Formula; Symmetry; System; Functional; Remark; Result
TaNb3Ni2; Fmm2; -; r²SCAN; -; "plasma frequency 3.80 eV; r.m.s. Fermi speed 2.81 ×10⁵ m/s; bulk resistivity × electron mean free path 10.2 ×10⁻¹⁶ Ω m²; minimum unscreened plasma frequency 3.43 eV; largest principal plasma frequency 4.29 eV; ρ × λ (best axis) 8.45 ×10⁻¹⁶ Ω m²"
hexagonal TiVAl; P6₃/mmc; -; r²SCAN; -; "ε2 at 3 eV excluding the intraband (Drude) term 17; ε2 at 5 eV excluding the intraband (Drude) term 5.8"
triclinic C₃H₁₃Cl₂N₃OPt; P-1; -; r2SCAN+rVV10; -; "effective electron mass at 2° to the a direction 1.1 m₀; me* at 2° from the (010) plane normal 10 m₀; electron effective mass along a direction 6° from [001] 18 m₀"
monoclinic CaZnF₄; P2₁/c; -; r2SCAN + spin-orbit coupling; -; "spin-splitting energy ΔE (VB) 0.00 meV; k-linear spin-splitting coefficient of the valence band 0.00 eV Å; spin splitting ΔCB 0.00 meV; coefficient α of the linear-in-k spin splitting in the conduction band 0.00 eV Å"
monoclinic Fe₂As₃P; Pm; -; r²SCAN; -; "elastic stiffness C11 358 GPa; elastic stiffness C12 104 GPa; elastic stiffness C13 72.3 GPa; elastic stiffness C22 275 GPa; elastic stiffness C23 32.7 GPa; elastic stiffness C33 389 GPa"
tetragonal SrNb₂Ir₂; I4/mmm; -; r²SCAN; metallic, and in good metals electrons carry most of the heat; "bulk-to-shear modulus ratio 2.49; vl 4.60 km s⁻¹; transverse speed of sound 2.35 km s⁻¹; Debye-averaged speed of sound 2.63 km s⁻¹; T_Debye 283 K; κL,min 0.67 W/(m K)"
Rb4HoTm3Se8; R-3m; -; r2SCAN+rVV10; -; "n-type DOS effective mass 1.2 m₀; effective density of states for electrons at T = 300 K 3.5e+19 cm⁻³; spacing of the two lowest CBs 0.00 eV; hole effective mass mp* 0.69 m₀; hole DOS effective mass 1.4 m₀; effective density of states in the valence band at 300 K 4.2e+19 cm⁻³"
tetragonal CsMnAs; P4/nmm; -; r2SCAN+rVV10; -; "elastic stiffness C11 66.6 GPa; elastic stiffness C12 4.7 GPa; elastic stiffness C13 15.9 GPa; elastic stiffness C33 28.0 GPa; elastic stiffness C44 17.4 GPa; elastic stiffness C66 29.7 GPa"
orthorhombic Sc₃Pt₄Si₄; Immm; -; r²SCAN; -; "R(450 nm) 43 %; R(550 nm) 49 %; R(633 nm) 50 %; R(650 nm) 49 %"
tetragonal SmPd₂As₂; I4/mmm; -; r²SCAN; -; "ε2 at 3 eV excluding the intraband (Drude) term 12; ε2 at 5 eV excluding the intraband (Drude) term 7.3"
monoclinic Y₆CuSe₃S₂; C2/m; -; r²SCAN; -; "L* 67; color coordinate a* 4; b* 21; chroma C* 21"
rhombohedral La₂Th₅O₁₃; R3m; -; r²SCAN; -; "5d orbital population per La atom (occupied states) 1.2; mean energy of the filled lanthanum 5d states measured from the valence band edge -2.07 eV; 4f orbital population per La atom (occupied states) 0.2; mean energy of the filled lanthanum 4f states measured from the valence band edge -1.17 eV; 6d orbital population per Th atom (occupied states) 1.3; mean energy of the filled thorium 6d states measured from the valence band edge -2.70 eV"
orthorhombic CaScIn; Pnma; -; r²SCAN; -; "Sc–In nearest-neighbor distance 2.96 Å; Ca–In nearest-neighbor distance 3.27 Å"
cubic Cs₂NaPuBr₆; Fm-3m; -; r2SCAN+rVV10; -; "n-type DOS effective mass 15 m₀; effective density of states for electrons at T = 300 K 1.5e+21 cm⁻³; energy distance to the next-lowest conduction band with the same spin orientation 0.00 eV; hole DOS effective mass 22 m₀; effective density of states in the valence band at 300 K 2.6e+21 cm⁻³; energy separation to the next valence band of the same spin 0.24 eV"
orthorhombic Rh₃IrAl₄; Pmmm; -; r²SCAN; -; "N_4d(EF) of Rh in states/(eV·Rh atom) 0.36; N_5d(EF) of Ir in states/(eV·Ir atom) 0.21; N_3p(EF) of Al in states/(eV·Al atom) 0.12"
tetragonal Sr₂Pd₄Ge₃Si; P-4m2; -; r²SCAN; -; "ε2 at 0.5 eV excluding the intraband (Drude) term 40; ε2 at 0.75 eV excluding the intraband (Drude) term 55; ε2 at 1 eV excluding the intraband (Drude) term 39; ε2 at 1.25 eV excluding the intraband (Drude) term 29; ε2 at 1.5 eV excluding the intraband (Drude) term 20; ε2 at 2 eV excluding the intraband (Drude) term 9.4"
monoclinic BaAsH; P2₁/m; -; r2SCAN+rVV10; -; cell volume per atom 25.9 Å³ per atom
orthorhombic Mg₄AgGa₃; Pmma; -; r²SCAN; -; "⟨V_Bader⟩(Mg) 6.5 Å3; ⟨V_Bader⟩(Ag) 30.4 Å3; ⟨V_Bader⟩(Ga) 30.2 Å3"
monoclinic Sr₂DyRuO₆; P2₁/c; -; r²SCAN; -; "Sr-site Vzz -4.34 ×10²¹ V/m²; ηQ(Sr) 0.47; magnitude of the Sr quadrupole coupling constant 32.0 MHz; highest zero-field quadrupole resonance frequency of the Sr nuclei 5.24 MHz; Ru-site Vzz 0.51 ×10²¹ V/m²; ηQ(Ru) 0.89"
RuIr2Sn7; Fmm2; -; r²SCAN; -; DOS at the Fermi level 0.29 per eV per atom
monoclinic SrLaGaS₄; P2₁/m; -; r2SCAN+rVV10; -; heat of formation -1.92 eV atom⁻¹
Mg5Hf3; P4/mmm; -; r²SCAN; -; "volume-normalised absorption cross-section of a small spherical particle in water over 400–700 nm 13 μm²/μm³; volume-normalised absorption cross-section of a small spherical particle in water over 700–1350 nm 2.0 μm²/μm³"
tetragonal TaPd₂Pt; I4/mmm; -; r²SCAN; -; "plasma frequency 4.58 eV; r.m.s. Fermi speed 5.75 ×10⁵ m/s; bulk resistivity × electron mean free path 14.7 ×10⁻¹⁶ Ω m²; minimum unscreened plasma frequency 4.13 eV; largest principal plasma frequency 4.78 eV; ρ × λ (best axis) 13.8 ×10⁻¹⁶ Ω m²"
trigonal Ba₃MgPt₂O₉; P-3m1; -; r²SCAN; -; "⟨V_Bader⟩(Ba) 20.9 Å3; ⟨V_Bader⟩(Mg) 4.6 Å3; ⟨V_Bader⟩(Pt) 11.4 Å3; ⟨V_Bader⟩(O) 12.1 Å3"
tetragonal RhIrPt; I4mm; -; r²SCAN; -; "unscreened free-carrier plasma energy ħω_p 8.13 eV; smallest principal Drude plasma energy ħω_p 7.60 eV; plasmonic quality factor −ε1/ε2 at 633 nm 0.83; solar energy absorption of an opaque layer 19 %; daylight transmission at 10 nm thickness 10 %; hyperbolic bandwidth 0.00 eV"
monoclinic Tl₂YbP₂S₇; C2/m; -; r2SCAN+rVV10; -; heat of formation -0.80 eV atom⁻¹
hexagonal BaAu₄Sn₆; P-6m2; 119Sn Mössbauer spectroscopy; r²SCAN; -; mean isomer shift δ with respect to CaSnO₃ or SnO₂ 2.65 mm/s
orthorhombic KFeCl₃; Pnma; -; r2SCAN+U; -; "linear pressure coefficient of Eg -40.0 meV/GPa; computed band-gap deformation potential dE_g/d ln V 1.01 eV; computed slope of the minimum direct gap vs. ln(V/V0) 0.70 eV; fractional change in magnetic moment per fractional change in volume 0.00; bulk modulus −V(∂P/∂V) 25.2 GPa"
monoclinic Na₃Cd₂CoO₆; C2/m; -; r2SCAN+U; -; effective mass of electrons 7.50 m₀
tetragonal Zr₂FePtSb₂; I-42d; -; r2SCAN + spin-orbit coupling; -; "spin-splitting energy ΔE (VB) 7 meV; k-linear spin-splitting coefficient of the valence band 0.16 eV Å; spin splitting ΔCB 3 meV"
tetragonal Th₃AlC₃; P4/mmm; -; r²SCAN; -; ρλ along the worst axis 32.2 ×10⁻¹⁶ Ω m²
orthorhombic FeCo₇; Fmmm; -; r²SCAN; -; computed energy band gap 0.00 eV